Compound  Case  Theory  Remark  Activation barrier (from the start of the path) [eV]
a-SiO2 with a free-OH surface coverage of 1.4 groups/nm²  etch step (*O)2SiF2 + HF(g) + NH3(g) → (*O)SiF3 + *OH + NH3(g) (HF breaking the Si-O back bond, with NH3 as the proton's relay; once the site has reacted with 1 HF), central Si with r(Si–F) = 1.58, 1.58 Å and r(Si–O) = 1.59, 1.60 Å before reaction, scissile bond 1.60 Å, A_cell = 1.45 nm²  rev-vdW-DF2//r2SCAN+rVV10  r2SCAN+rVV10 missed its lab check on barriers; a better way to the gas may need less; a higher saddle may lie on the way; no saddle was found; one patch of a glass that a learned potential made; one site of one small amorphous model; the surface is metastable, as it has a lower form  1.10